Task: estimate the r2SCAN result for monoclinic La$_{3}$CoAl in C2/m, #12.
Answer: formation energy -0.15 eV/atom

Q: What does r2SCAN+U give for monoclinic BaCoNpO$_{5}$ in C2/c, #15?
A: The formation energy is -2.79 eV/atom.

Task: estimate the r2SCAN result for tetragonal NdMnAsO in P4/nmm, #129.
Answer: formation energy -2.11 eV/atom

Q: What does r2SCAN+rVV10 give for monoclinic Na$_{2}$Cu$_{2}$TiTe$_{4}$ in C2/m, #12?
A: The formation energy is -0.67 eV/atom.